Compound & Symmetry & System & Method & Remark & Result \\
\hline
Sn$_2$GeMgO$_4$ & - & freestanding sheet, +1.6% uniaxial strain along the shortest lattice vector & GGA-PBEsol & doubtful & VBM depth below vacuum 4.63 eV \\
HfZrS$_2$Se$_2$ & - & freestanding sheet, under an in-plane biaxial strain of +1.5% & GGA-PBEsol & - & electron affinity χ 5.21 eV \\
La6ZnInC2 & P4/mmm & on the lattice of La6CdInC2 & GGA-PBEsol & - & DOS near E$_F$ (about ±0.2 eV) 1.030 states/eV per atom \\
Pb$_2$GeSi & R3m & - & TPSS & - & atomic volume 28.4 A^3/atom \\
NbW$_3$S$_8$ & P$\bar{6}$m2 & under 1 GPa & optB88-vdW & doubtful & DOS near E$_F$ (about ±0.4 eV) 0.188 states/eV per atom \\
Ti2SnSiO8 & Pmmm & - & vdW-DF-C09 & - & m$_h$* (harmonic average over directions) 1.873 mₑ \\
Mg$_5$ZnO$_6$ & C2/m & -2.4% biaxial strain parallel to (001) & PBE+D3 & - & effective mass of electrons 0.34 mₑ \\
WVSeTe$_3$ & P3m1 & - & rSCAN & - & net magnetic moment μ 0.17 Bohr magnetons per atom \\